Computed values

- aqueous-phase Hf–O bond breaking by HCl in the Hf(OH)3-OZr(OH)3 cluster modelling doped or mixed-composition HfO2, pathway with the new ligand coordinating to the metal first, 3 additional explicit waters, preformed etchant complex at 1 mol/L: ωB97M-V/SMD//B3LYP-D4 (remark: this method missed its lab check; the metal has fewer neighbors than in many solids, so may react far more easily than its film; the metal may hold too few waters; ωB97M-V's barriers on metals are below measured ones; forms with a further bridge, which can be much lower, were left out) Gibbs energy barrier at 25 °C (largest rise from the reactants or any minimum reached first) 58.0 kJ/mol, log10 of the Eyring rate per bond in s⁻¹ (25 °C, 1 mol/L of preassociated etchant) 2.6
- amorphous Ga2O3, Ga atom (bonded to 5 O; 3.26 Å from the defect) at interstitial H (charge -1; as a hydroxyl; nearest metals Ga at 2.4 Å, Ga at 2.5 Å, Ga at 2.7 Å, Ga at 3.3 Å and Ga at 3.3 Å): DFT-r2SCAN (remark: such values missed their lab check; a learned potential made the glass; metals trap two of the electrons; includes a lasting rearrangement of the glass) quadrupole coupling C_Q of ⁷¹Ga 11.3 MHz, field-gradient asymmetry η 0.45
- zinc-blende AlAs in F-43m, Be on Al's site next to a vacancy of As, in its lowest form at each charge: DD-r²SCAN (remark: not checked against measurements) relaxation volume (charge -1, Fermi level at the valence band top) -24.6 Å³, relaxation volume (charge -1, Fermi level at the conduction band bottom) -21.6 Å³, slope of the formation energy with tensile biaxial strain in the (001) plane (charge -1, Fermi level at the valence band top, minimum over orientations) 78 meV/%, slope of the formation energy with tensile biaxial strain in the (001) plane (charge -1, Fermi level at the valence band top, maximum over orientations) 149 meV/%, slope of the formation energy with tensile strain under uniaxial stress along [110] (charge -1, Fermi level at the valence band top, minimum over orientations) 21 meV/%, slope of the formation energy with tensile strain under uniaxial stress along [110] (charge -1, Fermi level at the valence band top, maximum over orientations) 125 meV/%
- the reaction Pt(MeCp)(CH3)3(g) + 10 H2(g) → Pt(s) + 9 CH4(g): optB88-vdW//rev-vdW-DF2 (remark: this method missed its lab check, putting depositions too far uphill) electronic reaction energy -9.74 eV, reaction free energy with each gas at 1 bar (200 °C) -7.42 eV, reaction free energy with each gas at 1 bar (300 °C) -7.23 eV, reaction free energy with each gas at 1 bar (400 °C) -7.01 eV
- Si-Si bond cleavage in SiF3-SiH2OH (a cluster model of silicon) by HF2⁻ in aqueous solution, extra explicit waters: 3, etchant: 1 M, mechanism: associative: DLPNO-CCSD(T)/CBS//B3LYP-D4 plus ωB97M-V/SMD solvation (remark: this method missed its lab check) Gibbs energy of the third intermediate relative to the separated reactants (with the bond broken and a new group on the center, 25 °C) 19.5 kJ/mol, Gibbs energy of the fourth transition state relative to the separated reactants (Si-O forms, 25 °C) 31.4 kJ/mol, Gibbs energy of the fourth intermediate relative to the separated reactants (with the bond broken and a new group on the center, 25 °C) 11.2 kJ/mol, Gibbs energy of the fifth transition state relative to the separated reactants (3 H transfers, 25 °C) 33.3 kJ/mol, Gibbs energy of the product complex relative to the separated reactants (25 °C) -174.9 kJ/mol
- Si(100)-(2×1) with the dangling bond of every dimer atom saturated by one H, N atom (in a molecule with no bond to the surface; bonded to 2 C and Ta; N-C 1.45 Å, N-Ta 1.98 Å) of intact adsorbed Ta(NMe2)5, θ = 0.85 nm⁻²: r²SCAN ΔSCF on r²SCAN+rVV10 geometries (remark: not checked against measurements) core-level N 1s binding-energy shift (relative to N bonded to 2 C and Ta in gaseous Ta(NMe2)5, 1.45, 1.45 and 1.98 Å from its heavy neighbours) -0.65 eV, initial-state part of the N 1s shift (relative to N bonded to 2 C and Ta in gaseous Ta(NMe2)5, 1.45, 1.45 and 1.98 Å from its heavy neighbours) 0.23 eV, final-state (screening) part of the N 1s shift (relative to N bonded to 2 C and Ta in gaseous Ta(NMe2)5, 1.45, 1.45 and 1.98 Å from its heavy neighbours) -0.88 eV
- Ru(0001) with no preadsorbed species, band of the Mo-F stretch of F bonded to Mo and Ru (the higher in wavenumber of 2 such; one mode per cell) at the reacting site after the step MoF6 → MoF5* + F*, supercell cross-section 1.0 nm²: DFT-PBEsol (remark: such values missed their lab check in r2SCAN+rVV10; the product may have lower forms) harmonic wavenumber 501 cm-1
- N_O defect near the interface between amorphous HfO2 and the amorphous InGa3Zn2O8 beneath it, 1.5 Å deep in the a-InGa3Zn2O8 layer measured from interface 1, bonded to 2 Ga and 1 Hf: DFT-r2SCAN (remark: one site in one model; the glass itself may hold the carrier; a nearby site is lower; a lower state of another sort isn't counted; includes a wider rearrangement of the stack; not converged with the cell's size; an unsure charge correction; its depth differs with its charge; the same calculation in HSE06 missed its lab check) transition level above valence band of amorphous InGa3Zn2O8 (+4/+3) 1.69 eV
- alpha-quartz GeO2 in P3121, No. 152, N_O-N_O associate, charge -1, spin 1/2, about C1 symmetry, nucleus: Ge with 3 O at 1.74 to 1.76 Å and 1 N at 1.81 Å, 1.81 Å from the atom with the most spin: r²SCAN on HSE06 geometries (remark: this charge is never the stable one) quadrupole coupling eQVzz/h of ⁷³Ge 24.6 MHz, net spin on the atom (in its Voronoi cell) -0.002 electrons
- cubic SiC in F-43m, No. 216, interstitial N at the Si-core 90° Lomer dislocation, Burgers vector 1/2⟨110⟩, line along ⟨110⟩, glide plane (001), core structure: 5/7 ring, one defect per 12.3 Å of line: dielectric-dependent r²SCAN hybrid on r²SCAN geometries (remark: the same calculation in r2SCAN missed its lab check in Si; may be much too strong, as the cell's other dislocations add to the shear; the crystal between the cell's cores is strongly sheared) binding energy to the dislocation (positive if they attract, Fermi level at mid-gap, charge 0 at the core and +1 in the bulk) 4.13 eV
- reaction AlH(Cp)* → AlH* + (Cp)* on Al-terminated NiAl(100): harmonic transition-state theory on rev-vdW-DF2 (remark: this method missed its lab check on barriers; the barrier may be far too high, as the path may not begin at the reactant's lowest pose; no saddle, as the path falls straight to the products) log10 of the backward rate constant in s⁻¹ (300 °C, per site at unit coverages) 2.3
- interstitial N at the coincidence interface of C54 TiSi2(001) with Si-terminated 3C-SiC(111), one solute atom per 0.59 nm², matched at 3:7 surface cells, rotated by 10.7°, SiC strained by 1.6% and 1%, with a the shortest axis and c the longest: RPBE (remark: the same calculation in r2SCAN missed its lab check; an idealized interface, with no sites tried inside the SiC; may depend strongly on the coverage) Rice-Wang change in the work of separation per solute atom (negative if embrittling) (solute on the TiSi2 fracture surface) 0.04 eV
- amorphous TiSi2O6 network, one Ar atom, at one cell's bottleneck, in a ring of 3 Ti, 3 Si and 6 O atoms, centred 2.11 Å from the nearest atom of the undisturbed glass, closest contact Ar to O 2.64 Å: r²SCAN on r²SCAN+rVV10 geometries (remark: not checked against measurements; a learned potential made the glass) barrier to permeation (highest point of the easiest path through the glass, relative to the free gas) 1.73 eV, barrier to diffusion (highest point of the easiest path through the glass, relative to the lowest site) 1.81 eV
- the aqueous cleavage of the Si-Si bond of Si(SiH3)(OH)2-SiH3 (a cluster model of silicon) by F⁻, 4 further explicit waters, etchant at 1 mol/L, associative path: PBE0-D3(BJ)/SMD//B3LYP-D4 (remark: this method missed its lab check) Gibbs energy of the reactant complex relative to the separated reactants (25 °C) 2.1 kJ/mol, Gibbs energy of the first transition state relative to the separated reactants (Si-F forms, 25 °C) 44.4 kJ/mol, Gibbs energy of the first intermediate relative to the separated reactants (adduct, 25 °C) 28.3 kJ/mol, Gibbs energy of the second transition state relative to the separated reactants (Si-Si breaks, 25 °C) 40.3 kJ/mol, Gibbs energy of the second intermediate relative to the separated reactants (with the bond broken and a new group on the center, 25 °C) 21.9 kJ/mol, Gibbs energy of the product complex relative to the separated reactants (25 °C) -70.1 kJ/mol
- h-BN monolayer, free-standing, with a 21.8° tilt grain boundary of 5- and 7-membered rings with like-atom N-N bonds, and one Ga atom, deposited from above, final relaxed position: r²SCAN+rVV10 Bader charge of Ga 1.13 e, Hirshfeld moment of Ga 0.72 μB, net spin moment 1 μB, shortest Ga-N distance 1.85 Å
- thermal ALD of Ir on Ir(111) from Ir(hfac)(CO)2, then HCOOH, doses: 10 Pa for 2 s then 100 Pa for 10 s, with 5 s purges, hfac: hexafluoroacetylacetonate: a mean-field microkinetic model on rev-vdW-DF2 (worse than guessing on published processes) (remark: this model missed its lab check; the model has no sink for the precursor's carbon, so any that stays limits growth; no growth of Ir, with solid C favoured; that may be false, as this functional puts deposition too far uphill; a gap in growth may be false, as a full layer can jam in the model) net Ir growth per cycle (300 °C) 0.00 atoms/nm², net Ir growth per cycle (400 °C) 0.00 atoms/nm²